We ran HSE06+D3 on HgPb<sub>2</sub>Br<sub>2</sub>F<sub>2</sub> in I4/mmm, #139 and found that its theoretical minimum direct band gap is 2.62 eV, its density ρ is 7.97 g cm⁻³ and its E<sub>compound</sub> − E<sub>competing</sub> phases is 68 meV/atom.

We ran HSE06 on tetragonal InTlTe<sub>2</sub> in I4/mcm, #140 and found that its theoretical minimum direct band gap is 1.10 eV.

We ran HSE06 on InNaSe<sub>2</sub> in I-42d, #122 and found that its theoretical minimum direct band gap is 2.35 eV.

We ran HSE06 on CaCl<sub>2</sub>O<sub>4</sub> in C2/m, #12 and found that its theoretical minimum direct band gap is 4.17 eV.

When InSe in P3m1 is calculated with r2SCAN+rVV10, the theoretical minimum direct band gap is 0.42 eV. In experiments on InSe (rhombohedral, R3m), the smallest direct gap is 1.35 eV.

When BaPb2O3 in R-3m is calculated with HSE06, the theoretical minimum direct band gap is 2.28 eV and the theoretical E<sub>g</sub> (with SOC) is 1.66 eV.

When SnKGeH in P3m1, #156 is calculated with HSE06, the theoretical minimum direct band gap is 1.00 eV and the density ρ is 3.79 g cm⁻³.

When AgCs<sub>3</sub>Te<sub>2</sub> in Cmcm, #63 is calculated with HSE06, the theoretical minimum direct band gap is 1.85 eV.